First-principles data

BeZn3S2Se2(11-20) slab (R3m), 5.7 Å thin film by DFT-HSE06 -> electron affinity χ 3.34 eV